| crystal | symmetry | functional | result |
|---|---|---|---|
| ZrPd₂Ge₂ | I4/mmm, #139 | r2SCAN meta-GGA | net moment 0.0 μB/atom |
| NaIF₄ | I4/mcm, #140 | r2SCAN meta-GGA | calculated band gap 3.2 eV |
| Al | Im-3m | time-dependent LDA | main peak of electron energy loss by TDDFT 15.4 eV |
| LiNiN | P4/mmm, #123 | r²SCAN+rVV10 | width of the hyperbolic range of photon energy 0.00 eV; chroma C* 5; lightness L* 73; redness a* 3; yellowness b* 3; least plasma energy over polarisations 2.26 eV |